First-principles data

## Ru(0001), with a quarter layer of O in hcp hollows (2×2), C atom (bonded to 2 H, N and C; C-N 1.41 Å, C-C 1.52 Å) of intact adsorbed trimethyl(pyrrolidino)silane, coverage 0.99 per nm²
PBEsol ΔSCF on r2SCAN+rVV10 geometries results
remark: not checked against measurements
core-level C 1s binding-energy shift (relative to C bonded to 2 H, N and C in gaseous SiMe3(NC4H8), after adding the adsorbate-free surface's work function): -0.67 eV